Computed values

We ran r²SCAN+rVV10 shifted to the HSE06 gap on rhombohedral Ag1 Br6 Na1 Sn2 [R3, #146] and found that its n_o(589 nm) is 2.32 and its refractive index n in the crystallographic c direction at λ = 589 nm is 2.28.
Measurements on Pb2NbO2(SeO3)2Cl (monoclinic) find a density of 5.992 g/cm³ (calculated from X-ray cell). We ran r2SCAN meta-GGA on Pb2NbO2(SeO3)2Cl [P21] and found that its shear modulus is 24.3 GPa, its Young's modulus (Y) is 59.6 GPa, its Poisson's ratio ν is 0.23, its theoretical density is 5.86 g cm⁻³, its K is 33.1 GPa and its universal anisotropy index (5G_V/G_R + K_V/K_R − 6) is 1.5.